Computed values

* anatase-type ZrO₂, (110) slab, d_slab = 5.7 Å: revPBE valence band maximum below the vacuum level 6.58 eV
* Ga₄GeS₈ (C2/m, monoclinic), (110) slab, d_slab = 7.0 Å: HSEsol (remark: doubtful: the cells may differ in a second way, such as a distortion that only some of them made, so their differences needn't come from the stated change) theoretical smallest valence-to-conduction band gap at the same k-point 3.024 eV
* InGa₅Se₃Te₂S, freestanding sheet: revPBE (remark: doubtful) EA 3.64 eV
* WNb (Cmmm, orthorhombic), (010) slab, d_slab = 9.1 Å: DFT-PBE surface energy γ 2.64 J m-2
* Hf4AgIn (C2/m): DFT-PBE lattice parameter a 12.10 angstrom, lattice constant b 3.313 angstrom, length of lattice vector c 6.745 angstrom, density 11.97 g/cm³, mean nearest-neighbour distance 3.016 angstrom, angle between the a and c axes of the conventional cell 106.1 °
* YPdGe (F4̄3m, cubic), (110) slab, d_slab = 4.5 Å: DFT-PBEsol density of states N(E) averaged over approximately EF ± 0.2 eV 0.888 states/eV per atom
* Sb2Se3, sheet: hybrid DFT (HSE06) theoretical bandgap energy 0.96 eV
* Cd2SSe (P3m1), (11-20) surface, 4.3 Å film: hybrid DFT (HSE06) theoretical bandgap energy 3.17 eV
* Ta2Nb2CN3 (P3m1), Bi substituting for Nb (next to 6 N), 25% Bi: vdW-DF density of states N(E) averaged over approximately EF ± 0.4 eV 0.422 states/eV per atom
* CdSb (Pbca, orthorhombic): revPBE (remark: doubtful: the gap is so narrow that the bands may be crossed or inverted) theoretical smallest valence-to-conduction band gap at the same k-point 0.328 eV
* Li4H8O4IBr2Cl (Pm): HSE06@PBE theoretical bandgap energy 5.32 eV
* Ge₃N₄ (P31c, trigonal), neutral N vacancy (V_{N}) (site 4 of 4), supercell of 28 atoms: revPBE (remark: doubtful: the moment doesn't fit the electron count, so bands are partly filled on this k-mesh) net spin magnetization integrated over the cell 0.545 μB, maximum local spin moment 0.091 μB